{"compound": "cadmium manganese telluride (Cd₃MnTe₄)", "space_group": "Pmn2₁", "method": "HSE06", "formation enthalpy [eV per atom]": -0.63}
{"compound": "gallium rhodium selenide (GaRh₃Se₅)", "space_group": "Pmn2₁", "method": "r2SCAN+rVV10", "formation enthalpy [eV per atom]": -0.56}
{"compound": "manganese nickel phosphide (MnNiP)", "space_group": "P6̄2m", "method": "LDA", "formation enthalpy [eV per atom]": -0.50}
{"compound": "silver vanadium oxide (Ag₂VO₄)", "space_group": "P1̄", "method": "r2SCAN", "formation enthalpy [eV per atom]": -1.32}
{"compound": "uranium rhodium silicide (U₂RhSi₃)", "space_group": "P6/mmm", "method": "r2SCAN", "formation enthalpy [eV per atom]": -0.67}
{"compound": "NbRhBe", "space_group": "P-62m", "method": "r2SCAN", "formation enthalpy [eV per atom]": -0.50}
{"compound": "Sr2SeS", "space_group": "Fd-3m", "method": "r2SCAN+rVV10", "formation enthalpy [eV per atom]": -2.43}
{"compound": "Lu2Se3", "space_group": "C2/m", "method": "r2SCAN+rVV10", "formation enthalpy [eV per atom]": -2.04}